## monoclinic Zr2Ta2WC5 (C2/m)
PET-MAD-S 1.6 (machine-learned potential) results
remark: without LO-TO splitting
top optical phonon: 633 cm-1

## trigonal CsTlTe (P3m1)
HSE results
energy of formation: -0.74 eV/atom